Calculated properties

| Formula | Symmetry | Method | Enthalpy of mixing ΔH_mix from the Im-3m end members Fe5Si3 and Fe5Ge3 [meV per atom] |
|---|---|---|---|
| Fe5SiGe2 | #139 | PBEsol | 13.70 |